PdCoSrO<sub>6</sub> in P-31c was studied in GGA-PBEsol, where its E<sub>form</sub> equals -1.16 eV atom⁻¹.
Within TM, Mo<sub>2</sub>NbSe<sub>4</sub>Te<sub>2</sub> in P3m1 (remark: doubtful: it includes the strain energy of another functional's geometry) is found to have an E<sub>form</sub> of -0.61 eV atom⁻¹.
Within r²SCAN, Zr2N2Te in Immm is found to have an E<sub>form</sub> of -1.68 eV atom⁻¹.
Bi<sub>2</sub>Ag<sub>2</sub>CuFr<sub>3</sub> in C2/m (C2/m configuration, 33% heteroatomic pairs) was studied in r²SCAN (remark: doubtful: it includes the strain energy of another functional's geometry), where its E<sub>form</sub> equals -0.24 eV atom⁻¹.
Within mBEEF, SnAg<sub>2</sub>BaSe<sub>4</sub> in I-42m is found to have an E<sub>form</sub> of -0.81 eV atom⁻¹.
Within GGA-PBEsol, Cd<sub>3</sub>Au<sub>4</sub>Ti<sub>2</sub> in P-3m1 is found to have an E<sub>form</sub> of -0.24 eV atom⁻¹.
Within TM, PtErO<sub>2</sub> in R-3m (remark: doubtful: it includes the strain energy of another functional's geometry) is found to have an E<sub>form</sub> of -2.00 eV atom⁻¹.
Within r²SCAN, Ga<sub>2</sub>Ca<sub>3</sub>O<sub>6</sub> in R-3c is found to have an E<sub>form</sub> of -2.53 eV atom⁻¹.